First-principles data

compound; system; theory; remark; maximum C–N bond distance in the adsorbate [angstrom]; N–Si bond length in the adsorbate [angstrom]; maximum Si–H bond distance in the adsorbate [angstrom]
SiH3N(CH3)2 on the CH2CHCH2-modified CoSi2(111) slab (silicon termination, initial CH2CHCH2 surface density 6.3 per nm²); surface cell area 1.12 nm²; rev-vdW-DF2; "the surface itself rearranges; the search may have missed a lower arrangement of the layer"; 1.46; 1.73; 1.51